OFR2 predicts that a Pt substitutional on Ni (PtNi) (next to 12 Ni) in CoNi7 (Fm-3m, no. 225) (1 in 28) has a D(E) averaged from about 0.4 eV below to about 0.4 eV above E_F of 1.272 states/eV per atom, a spin polarization around the Fermi energy of -70.56 %, a total spin magnetic moment of the cell of 25.11 μ_B and a largest on-site spin moment of 1.794 μ_B.

r2SCAN+SOC gives Mg3La4 (Cmmm, no. 65) a D(E) averaged from about 0.4 eV below to about 0.4 eV above E_F of 1.347 states/eV per atom.

GGA-PBEsol gives SrPt4ZnSb (P-1, no. 2) a D(E) averaged from about 0.4 eV below to about 0.4 eV above E_F of 0.321 states/eV per atom.

N12 gives Ag substituting for Pt in Pt2PdSi4 (R-3m) (1 in 8) a D(E) averaged from about 0.4 eV below to about 0.4 eV above E_F of 0.331 states/eV per atom.